{"formula": "ZnBi₂", "sg": "P-3m1, No. 164", "xc": "hybrid DFT (HSE06)", "energy of formation [eV per atom]": 0.13}
{"formula": "C₁₀H₂₂", "sg": "P-1, No. 2", "case": "at 2 gigapascals", "xc": "HSE06+D3", "calculated smallest direct gap [eV]": 8.366}
{"formula": "BaRu₂SiP", "sg": "I4mm, No. 107", "case": "[001] axis strained uniaxially by -3%", "xc": "DFT (r2SCAN)", "volume [Å³ per atom]": 19.8}
{"formula": "Ba₂CaB₂Se₆", "sg": "C2/m, No. 12", "xc": "N12", "energy of formation [eV per atom]": -1.07}
{"formula": "Cs₅AgAs₂", "sg": "R-3m, No. 166", "xc": "DFT (r2SCAN)", "remark": "without LO-TO splitting", "top optical phonon [cm⁻¹]": 201}
{"formula": "YBa2Ag3O6", "sg": "P4/mmm", "xc": "DFT-PBEsol", "remark": "doubtful", "density of states within about 0.4 eV of the Fermi level [states/eV per atom]": 0.113}
{"formula": "Pd6BiAs", "sg": "R-3m", "xc": "BLYP", "density of states within about 0.2 eV of the Fermi level [states/eV per atom]": 0.606}
{"formula": "Co₃Si", "sg": "P6₃/mmc, No. 194", "case": "[0001] axis strained uniaxially by +2%", "xc": "DFT (r2SCAN)", "volume [Å³ per atom]": 10.2}
{"formula": "TiNb₃CN₃", "sg": "P3m1, No. 156", "case": "-0.8% biaxial strain parallel to (0001)", "xc": "PET-OMAD-S (machine-learned potential)", "volume [Å³ per atom]": 10.4}
{"formula": "CrFe5Zn2", "sg": "I4/mmm", "xc": "DFT-PBEsol", "remark": "doubtful", "energy of formation [eV per atom]": 0.02}
{"formula": "CaZnGe", "sg": "P63/mmc", "xc": "optB88-vdW", "energy of formation [eV per atom]": -0.60}
{"formula": "Mg2Cd2S3Te", "sg": "R3m", "xc": "MACE-MPA-0+D3(BJ) (machine-learned potential)", "lowest optical phonon at the zone centre (negative if imaginary) [cm⁻¹]": 26.55}
{"formula": "ScFeSb", "sg": "P6₃mc, No. 186", "xc": "DFT-PBEsol", "density of states within about 0.2 eV of the Fermi level [states/eV per atom]": 0.903, "spin polarisation near the Fermi level [%]": -45.25, "largest spin moment on one atom [μB]": 1.511, "magnetocrystalline anisotropy (positive for an easy axis) [meV/atom]": 0.108, "magnetocrystalline anisotropy per volume (positive for an easy axis) [MJ/m³]": 0.980, "orbital moment of the most magnetic element [μB]": 0.075}
{"formula": "TmCsTe₂", "sg": "R-3m, No. 166", "xc": "MACE-MPA-0 (machine-learned potential)", "bulk modulus [GPa]": 25}
{"formula": "KGaGeO₄", "sg": "C2, No. 5", "xc": "vdW-DF2", "mean electron mass [electron masses]": 0.45}
{"formula": "K₂Mg₂SbBi", "sg": "I-4m2, No. 119", "xc": "DFT (r2SCAN)", "remark": "doubtful: two programs disagree under PBEsol", "hole mass (harmonic mean over directions) [m_e]": 0.326}